## AcHgO6I (P312, trigonal), ε_biax = +3% in the (10-10) plane
GGA-PBEsol results
average volume per atom: 15.9 A^3/atom

## CdHg5Te6 (P3m1, trigonal), +1.6% axial strain along [0001] at fixed cross-section
r²SCAN results
remark: without LO-TO splitting
highest phonon wavenumber at q = 0 (without LO–TO splitting): 141 cm⁻¹

## SnGeSe3 (P2_1/c, monoclinic)
r2SCAN+rVV10 results
formation energy: -0.37 eV per atom

## Sc5AlN6 (Cmmm, orthorhombic)
r2SCAN+D3(BJ)-ATM results
average volume per atom: 10.9 A^3/atom

## YAl2CNO (R-3m)
MACE-MPA-0 (machine-learned potential) results
formation energy: -1.60 eV per atom

## SnS2 (tin disulfide) (Fd-3m, cubic), applied [001]–[110] shear of +5.4%
HISS results
theoretical lowest direct band-gap energy E_dir: 2.294 eV
expt.: unstrained SnS2 (CdI2 type, P-3m1): smallest direct gap 2.88 eV (single crystal, forbidden direct transitions, optical absorption)

## ZnWF6 (P312, trigonal)
r²SCAN results
crystal density: 6.073 g cm⁻³
⟨dNN⟩: 1.976 Å
unit-cell edge length a: 4.890 Å
c-axis lattice parameter: 4.795 Å
avg. NN distance at the W site (6 neighbors): 1.968 Å

## Sr2SCl2 (R-3m)
r2SCAN+D3(BJ) results
crystal density: 3.119 g cm⁻³
⟨dNN⟩: 2.910 Å
unit-cell edge length a: 4.327 Å
c-axis lattice parameter: 27.41 Å
avg. NN distance at the Sr site (6 neighbors): 2.957 Å

## BaBSe3 (P1, triclinic)
GGA-PBEsol results
GH: 11.80 GPa
VRH-averaged elastic modulus E: 30.59 GPa
Poisson's ratio νH in the Hill approximation: 0.296
longitudinal sound velocity vl (polycrystalline): 2.979 km/s
polycrystalline shear wave velocity: 1.604 km/s

## Al2GaAs3 (R3, rhombohedral)
r²SCAN results
harmonic average of the effective mass of holes over crystal directions: 0.260 m_0

## Al2GeS (I-42d, tetragonal), ε_biax = -0.5% in the (110) plane
r²SCAN results
frequency of the lowest Γ-point optical mode (negative values denote imaginary frequencies): 103.2 cm⁻¹

## Ga2Al3As5 (Cm), -2.4% uniaxial strain along [100], other dimensions held
r²SCAN results
strain energy Es: 6.394 meV atom⁻¹
uniaxial stress σ (positive in tension): -3.793 GPa

## PdAuZn (I4mm, tetragonal), ε_biax = +0.75% in the (001) plane
r2SCAN+SOC results
electronic DOS in a window of about ±0.2 eV centered on the Fermi energy: 0.303 states/eV per atom
⟨vF⟩: 8.625 10⁵ m/s

## Sc3Pt2Al (Immm, orthorhombic), ε_biax = -2% in the (001) plane
r²SCAN results
theoretical energy gap: 0.00 eV

## CaZn2P2 (P-3m1, trigonal), ε_biax = -1.5% in the (0001) plane
PET-OMat-S (machine-learned potential) results
strain energy Es: 4.425 meV atom⁻¹
⟨σ∥⟩ (tension positive): -2.505 GPa

## CuGe2P3 (Imm2, orthorhombic)
GGA-PBEsol results
electronic DOS in a window of about ±0.2 eV centered on the Fermi energy: 0.082 states/eV per atom
GH: 51.68 GPa
VRH-averaged elastic modulus E: 129.8 GPa
Poisson's ratio νH in the Hill approximation: 0.255
longitudinal sound velocity vl (polycrystalline): 5.983 km/s
polycrystalline shear wave velocity: 3.429 km/s